Simulation summary

When an O atom (bonded to 2 Ga and 1 Zn; 3.84 Å from the defect) at interstitial H (charge +1; as a hydroxyl; nearest metals Zn at 2.6 Å, Zn at 2.6 Å and In at 3.1 Å) in underdense amorphous InGaZnO4 of density 4.75 g/cm³ is calculated with LAK on r²SCAN geometries (remark: such values missed their lab check; a learned potential made the glass), the quadrupole coupling C_Q of ¹⁷O is 4.42 MHz.